Computed values

At the r2SCAN+rVV10 level, polar orthorhombic (Pca21) Hf0.5Zr0.5O2 with Zn on 9.38% of the cation sites and compensating vacancies on 4.69% of the O sites (stress-free, one quasi-random Zr15Hf14Zn3O61 cell) shows an ECN(Zn) of 4.9, a mean bond length at Zn sites of 2.076 angstrom, an ECN(Hf) of 6.4, a mean bond length at Hf sites of 2.115 angstrom, an ECN(Zr) of 6.6 and a mean bond length at Zr sites of 2.140 angstrom.